Q: What does r2SCAN+rVV10 give for RbIrTaO6 (space group Imm2)?
A: The maximum on-site magnetic moment is 1.01 μB, the saturation magnetisation μ_0M_s is 0.00 T and the E(lowest non-FM order) − E(FM) is -12 meV per magnetic atom.

Task: estimate the r²SCAN result for CuSi2O5 (space group Imma, #74).
Answer: mean atomic volume 19.4 A^3/atom